Calculated properties

[harmonic transition-state theory on optB88-vdW//rev-vdW-DF2] dissociation of adsorbed CH₃C(O)₂CHC(CH₃)O into adsorbed acetylacetonate and adsorbed O on Ru(101̄5), acac: acetylacetonate (remark: the same calculation in rev-vdW-DF2 missed its lab check on barriers): log10(k_1/s⁻¹), forward step, T = 200 °C = 8.8, log10(k_1/s⁻¹), forward step, T = 300 °C = 9.7, log10(k_1/s⁻¹), forward step, T = 400 °C = 10.3, log10(k_rev/s⁻¹) at 300 °C, per site at unit coverages = -0.5
[harmonic transition-state theory on RPBE//rev-vdW-DF2] splitting of MoO₂(CH₃)Br* into co-products MoO₂Br* and CH₃* on the (321) face of molybdenum (remark: further bonds break past the saddle): log10(k_1/s⁻¹), forward step, T = 200 °C = 9.2, log10(k_1/s⁻¹), forward step, T = 300 °C = 9.8, log10(k_1/s⁻¹), forward step, T = 400 °C = 10.3, log10(k_rev/s⁻¹) at 300 °C, per site at unit coverages = 1.9